Simulation summary

one N2 molecule on free-standing monolayer h-BN with a triangular 16-atom hole (ten B and six N) whose 12 rim atoms are replaced by O, the relaxed defect's two sides differ, and one is called the upper by r2SCAN+rVV10 (remark: r2SCAN+rVV10 missed its lab check on the few such cases measured) => adsorption energy (in its physisorption well on the way in from above, negative if bound) -0.116 eV
wurtzite GaN [P63mc], F on N's site next to Ge on Ga's site, net spin 0 μB at charge +3 and 1 μB at charge +2 by HSE06 hybrid DFT (remark: one charge is never the lowest (negative U); the pair isn't bound at some charges) => mass-weighted displacement ΔQ between the charge states (+3/+2) 3.96 amu^½ Å, largest displacement of an atom between the charge states (+3/+2) 0.79 Å
amorphous In-Zn oxide (In:Zn = 1:2), O atom (neighbours Zn at 1.98 Å (which has 4 O), In at 2.18 Å (5 O), In at 2.23 Å (6 O), Zn at 2.24 Å (3 O); 3.2 Å from the defect) at an O vacancy (charge 0; the missing O was bonded to 3 Zn; nearest metals Zn at 1.5 Å, Zn at 1.7 Å, Zn at 1.7 Å, Zn at 2.9 Å and Zn at 3.2 Å) by LAK with a full core hole on r2SCAN geometries (remark: such values missed their lab check; a learned potential made the glass) => shift of the onset of the O K-edge absorption (relative to the same atom without the defect) -0.31 eV, shift of the centroid of the O K-edge absorption (relative to the same atom without the defect) -0.08 eV
near-interface Si dangling bond (three N neighbours) with an extra S, SiO2 on Si3N4, 6.8 Å into the amorphous Si3N4 from interface 1 by HSE06 hybrid DFT (remark: one site in one model; the passivant also bonds to other atoms; its rebonding leaves an atom further out short of a bond) => net spin moment (charge state +2) 1 μB, length of the S atom's shortest bond, to N (charge state +2) 1.639 Å, intrinsic atomic orbital (IAO) charge of the S atom (charge state +2) 0.35 e, largest Hirshfeld spin of one atom, on S (charge state +2) 0.48 μB